Simulation summary

HSE06 on r2SCAN geometries predicts that an O atom (bonded to 1 In and 3 Zn at 1.98 to 2.15 Å) in amorphous-phase InGaZnO4 (pristine, quenched model 8) (remark: such values missed their lab check; a learned potential made the glass) has a C_Q(¹⁷O) of -2.57 MHz.